At the ωB97X-D3(BJ) level, the reactant complex of the gas-phase reaction Ru(cyclo[CHCHCHCHN])(EtCp) + SiH(OSiH3)3 → RuH(cyclo[CHCHCHCHN]) + Si(OSiH3)3(cyclo[C(CH2CH3)CHCHCHCH]) (singlet; second reactant: a molecular model of a hydride; surface modeled: silica) shows a Ru-C distance (bond that the reaction breaks) of 2.15 Å, a Ru-C Mayer bond order (bond that the reaction breaks) of 2.56, a Si-H distance (bond that the reaction breaks) of 1.47 Å, a Si-H Mayer bond order (bond that the reaction breaks) of 0.96, a Ru-H distance (bond that the reaction forms) of 3.52 Å and a Ru-H Mayer bond order (bond that the reaction forms) of 0.00.